First-principles data

1. MnTe2, (001) film, t ≈ 8 Å, outermost Mn atoms replaced with Ti: LDA (remark: doubtful) D(E) averaged from about 0.2 eV below to about 0.2 eV above E_F 0.260 states/eV per atom, degree of spin polarisation around E_F 5.44 %
2. Ni2GaBi (Pmn21), (100) face, t_film = 4.0 Å: vdW-DF-C09 (remark: doubtful) D(E) averaged from about 0.2 eV below to about 0.2 eV above E_F 0.725 states/eV per atom
3. B20 MnSi (P213), (001) face, t_film = 9.0 Å: PBEsol D(E) averaged from about 0.2 eV below to about 0.2 eV above E_F 0.564 states/eV per atom, degree of spin polarisation around E_F -36.30 %, highest spin moment of any atom 2.568 μ_B
4. CoNiSi4 (C2/m), (100) face, t_film = 18.7 Å: PBE D(E) averaged from about 0.2 eV below to about 0.2 eV above E_F 0.208 states/eV per atom
5. TaNb3 (Fm-3m): WC D(E) averaged from about 0.2 eV below to about 0.2 eV above E_F 1.486 states/eV per atom, average band velocity magnitude at E_F 5.297 10⁵ m/s
6. Ni2GeSi, (100) film, t ≈ 9 Å, outermost Ge atoms replaced with V: PBE+rVV10L D(E) averaged from about 0.2 eV below to about 0.2 eV above E_F 0.668 states/eV per atom, degree of spin polarisation around E_F 41.81 %, highest spin moment of any atom 1.686 μ_B
7. YTi2Ga4 (I4/mmm), (101) face, t_film = 12.5 Å: r2SCAN D(E) averaged from about 0.2 eV below to about 0.2 eV above E_F 0.697 states/eV per atom
8. RuIr (P-6m2): LDA D(E) averaged from about 0.2 eV below to about 0.2 eV above E_F 0.915 states/eV per atom, average band velocity magnitude at E_F 5.396 10⁵ m/s